PBE run on Ta2Nb2Se3STe4, freestanding sheet finished: E_mix (reference: TaNbSe2Te2 and TaNbS2Te2 sheets of the same type) = -0.678 meV/atom